The 197Au Mössbauer spectrum of Zr4AuC2Bi (P-6m2) was studied in r2SCAN, where its ΔE_Q(Au) equals -3.30 mm/s, its principal EFG component V_zz at the Au site equals -31.1 ×10²¹ V/m² and its asymmetry parameter η of the Au EFG tensor equals 0.00. The 193Ir Mössbauer parameters of SrRhIrSn2 (P4/nmm, no. 129) was studied in r2SCAN, where its ΔE_Q(Ir) equals -1.13 mm/s, its principal EFG component V_zz at the Ir site equals -7.33 ×10²¹ V/m² and its asymmetry parameter η of the Ir EFG tensor equals 0.00. The 197Au Mössbauer parameters of Gd3Mg3AuTl2 (P-62m, no. 189) was studied in r2SCAN, where its ΔE_Q(Au) equals 0.12 mm/s. Within r2SCAN, the 197Au Mössbauer parameters of MnAu2Zn2 (C2/m, no. 12) is found to have a ΔE_Q(Au) of 0.81 mm/s, a principal EFG component V_zz at the Au site of 7.07 ×10²¹ V/m² and an asymmetry parameter η of the Au EFG tensor of 0.74.